Computed values

## Mn<sub>2</sub>FeCo (space group P4/mmm), -2% uniaxial strain along [001]
MEAM (force field) results
strain energy E<sub>s</sub>: 1.647 meV per atom
σ<sub>uniaxial</sub> (tensile > 0): -2.318 GPa